With HSE06, we obtain for C on Sb's site in zinc-blende GaSb (F-43m) a nearest-neighbor C-Ga distance (charge state -1) of 2.09 Å and a C displacement from the ideal lattice site, charge state -1 of 0.01 Å.